hybrid DFT (HSE06) run on SiO2/Si3N4, added Cl atom (bonded to 2 Si at 2.13 to 2.19 Å with an angle of 102°; 1.9 Å into the amorphous SiO2 from the interface) at an N vacancy with added Cl (charge 0; 1.9 Å into the amorphous SiO2 from the interface) in a stack (remark: one small model of the interface; atoms move off their sites) finished: intrinsic-atomic-orbital (IAO) charge of Cl (ground state) = -0.09 e